HSE06 predicts that TiNiAgAl (F-43m) has a DOS within ~0.2 eV of E_F of 0.371 states/eV per atom and an average v_F of 3.375 10⁵ m/s.
r²SCAN gives La4TiPS2 (P2/m) a DOS within ~0.2 eV of E_F of 0.644 states/eV per atom and a spin polarization around the Fermi energy of 7.64 %.